Calculated properties

RuCo2Ni2Al5 (space group P4mm) by MACE-MPA-0 (machine-learned potential) → arithmetic mean of the Voigt and Reuss shear moduli 95.39 GPa, E_Hill 242.7 GPa, c11 268.1 GPa, c12 138.6 GPa, c13 127.0 GPa, c33 277.3 GPa
GaCrMgS4 (space group Imma, No. 74), S-site Br (Br_S) (next to 1 Cr, 2 Ga and 1 Mg), 1 in 16 by N12 (remark: doubtful: it includes the strain energy of another functional's geometry) → substitution energy E_sub 0.6 eV
ordered In0.875Al0.125As0.625Sb0.375 (space group Pm, No. 6), neutral In vacancy defect (Vac_In) (site 7 of 7), 32-atom cell by PBEsol+D3(BJ) (remark: doubtful) → net spin magnetisation per cell 0.003 μB, maximum spin magnetic moment on a single atom 0.001 μB
BiAuCa (space group Cmc2_1, No. 36), Au-site Pb (Pb_Au), 1 in 8 by DFT-HSE06 → density of electronic states g(E) within roughly 0.4 eV on either side of the Fermi level 0.236 states/eV per atom
CoRu10Mo (space group R-3, No. 148) by vdW-DF3-opt1 → density of electronic states g(E) within roughly 0.4 eV on either side of the Fermi level 1.122 states/eV per atom
La2Ir3CuAl4 (space group C222), neutral Cu-on-Al antisite (site 1 of 3), 30-atom cell, from the pure elements by DFT-r2SCAN → E_f 1.4 eV
RhNi4CuAl6 (space group Amm2), neutral Ni-on-Al antisite (next to 6 Al, 6 Ni and 2 Rh), 24-atom cell by DFT-PBEsol → density of electronic states g(E) within roughly 0.4 eV on either side of the Fermi level 0.464 states/eV per atom
ZnNaKO2(0 0 1) surface (space group C2/c, No. 15), 6.7 Å film by DFT-HSE06 → E_surf 0.5 J m-2
ordered Ta0.75Nb0.25Co2 (space group P-4m2, No. 115), neutral Ta vacancy defect (Vac_Ta) (next to 12 Co, 2 Nb and 2 Ta), 24-atom cell by N12 → density of electronic states g(E) within roughly 0.4 eV on either side of the Fermi level 1.574 states/eV per atom, spin polarization around the Fermi energy -9.87 %, net spin magnetisation per cell 3.982 μB, maximum spin magnetic moment on a single atom 0.346 μB
RbNiBr3 (space group P63/mmc), (10-10) surface, 12.5 Å film by r2SCAN+rVV10 (remark: not the ground state) → conduction band minimum below the vacuum level 3.7 eV
ordered Hg0.5Zn0.5Se0.5Te0.5 (space group P-4m2, No. 115), Zn-site Au (Au_Zn) (next to 4 Se), 1 in 8 by AM05 → theoretical HOMO-LUMO energy gap ΔEHL 0.000 eV
thortveitite-type Mn2P2O7 (space group C2/m), Bi substituting for Mn, 1 in 8 by optB86b-vdW (remark: not the ground state; doubtful: it includes the strain energy of another functional's geometry) → substitution energy E_sub 2.2 eV
CsO4Br (space group I4_1/amd, No. 141), neutral Br vacancy defect (Vac_Br), 24-atom cell by DFT (LDA) (remark: doubtful: the run may have ended in a false, metastable or unconverged electronic or spin state) → net spin magnetisation per cell 2.998 μB, maximum spin magnetic moment on a single atom 0.597 μB
Sr2Au4AlSn3 (space group P-4m2), neutral Au vacancy (site 2 of 3), 30-atom cell by r2SCAN+SOC → density of electronic states g(E) within roughly 0.4 eV on either side of the Fermi level 0.407 states/eV per atom
ZnAu2Pt (space group I-4m2, No. 119) by HISS → density of electronic states g(E) within roughly 0.4 eV on either side of the Fermi level 0.197 states/eV per atom
Ag4RhSc5(1 0 1) surface (space group P4/mmm, No. 123), 6.5 Å film by DFT-r2SCAN → ⟨dNN⟩ 2.763 Å, slab thickness d between the centres of the outermost atoms 5.928 Å, shortest interatomic distance d_min 2.490 Å